DFT results

## CaPt7Sb2P2 (space group I4/mmm)
DFT-r2SCAN results
unscreened free-electron (Drude) plasma energy: 4.05 eV
smallest principal Drude plasma energy ħω_p: 3.44 eV
lowest plasmon energy: 15.76 eV
quasi-static Q_LSPR (−ε1/ε2) at 633 nm: 0.05
opaque-surface solar absorptance α_sol: 38 %
luminous transmittance of a 10 nm thick film: 17 %

## LaZn2Al2 (space group I4/mmm)
DFT-r2SCAN results
unscreened free-electron (Drude) plasma energy: 5.06 eV
smallest principal Drude plasma energy ħω_p: 4.87 eV
lowest plasmon energy: 13.07 eV
opaque-surface solar absorptance α_sol: 40 %
luminous transmittance of a 10 nm thick film: 18 %
hyperbolic window width: 0.00 eV

## Sc6Mg2CO (space group Fm-3m)
DFT-r2SCAN results
unscreened free-electron (Drude) plasma energy: 1.14 eV
lowest plasmon energy: 12.20 eV
opaque-surface solar absorptance α_sol: 53 %
luminous transmittance of a 10 nm thick film: 32 %
interband ε2 averaged over 800–2500 nm: 21

## Ag3FeO4 (space group I-42m)
r2SCAN+U results
unscreened free-electron (Drude) plasma energy: 1.93 eV
smallest principal Drude plasma energy ħω_p: 1.83 eV
lowest plasmon energy: 1.78 eV
energy width of the transparent range above the plasmon: 0.00 eV
opaque-surface solar absorptance α_sol: 61 %
luminous transmittance of a 10 nm thick film: 89 %

## Mg6Pd5In (space group Immm)
DFT-r2SCAN results
unscreened free-electron (Drude) plasma energy: 6.82 eV
smallest principal Drude plasma energy ħω_p: 6.44 eV
lowest plasmon energy: 13.77 eV
quasi-static Q_LSPR (−ε1/ε2) at 633 nm: 1.7
opaque-surface solar absorptance α_sol: 21 %
luminous transmittance of a 10 nm thick film: 44 %

## La5PtIn2 (space group Pbam)
DFT-r2SCAN results
unscreened free-electron (Drude) plasma energy: 1.98 eV
smallest principal Drude plasma energy ħω_p: 1.80 eV
lowest plasmon energy: 11.59 eV
quasi-static Q_LSPR (−ε1/ε2) at 633 nm: 0.25
opaque-surface solar absorptance α_sol: 41 %
luminous transmittance of a 10 nm thick film: 29 %

## NiAl5 (space group I4/mcm)
DFT-r2SCAN results
unscreened free-electron (Drude) plasma energy: 4.56 eV
smallest principal Drude plasma energy ħω_p: 3.91 eV
lowest plasmon energy: 16.46 eV
quasi-static Q_LSPR (−ε1/ε2) at 633 nm: 0.09
opaque-surface solar absorptance α_sol: 32 %
luminous transmittance of a 10 nm thick film: 10 %

## SrCaSnN (space group Cmcm)
DFT-r2SCAN results
unscreened free-electron (Drude) plasma energy: 3.72 eV
smallest principal Drude plasma energy ħω_p: 0.54 eV
lowest plasmon energy: 12.03 eV
interband absorption edge: 0.70 eV
opaque-surface solar absorptance α_sol: 53 %
luminous transmittance of a 10 nm thick film: 41 %

## Au5In2Sb2 (space group P-1)
DFT-r2SCAN results
unscreened free-electron (Drude) plasma energy: 6.62 eV
smallest principal Drude plasma energy ħω_p: 6.04 eV
lowest plasmon energy: 10.03 eV
quasi-static Q_LSPR (−ε1/ε2) at 633 nm: 1.5
opaque-surface solar absorptance α_sol: 19 %
luminous transmittance of a 10 nm thick film: 19 %

## CaRhZnGa2 (space group I-4m2)
DFT-r2SCAN results
unscreened free-electron (Drude) plasma energy: 5.48 eV
smallest principal Drude plasma energy ħω_p: 4.78 eV
lowest plasmon energy: 13.71 eV
quasi-static Q_LSPR (−ε1/ε2) at 633 nm: 0.66
opaque-surface solar absorptance α_sol: 33 %
luminous transmittance of a 10 nm thick film: 42 %

## MoRhCu (space group Imm2)
DFT-r2SCAN results
unscreened free-electron (Drude) plasma energy: 5.51 eV
smallest principal Drude plasma energy ħω_p: 4.19 eV
lowest plasmon energy: 11.91 eV
opaque-surface solar absorptance α_sol: 37 %
luminous transmittance of a 10 nm thick film: 13 %
hyperbolic window width: 0.00 eV

## Ca2Pd3Ga4Si (space group P-4m2)
DFT-r2SCAN results
unscreened free-electron (Drude) plasma energy: 5.11 eV
smallest principal Drude plasma energy ħω_p: 2.98 eV
lowest plasmon energy: 13.31 eV
quasi-static Q_LSPR (−ε1/ε2) at 633 nm: 0.77
opaque-surface solar absorptance α_sol: 32 %
luminous transmittance of a 10 nm thick film: 36 %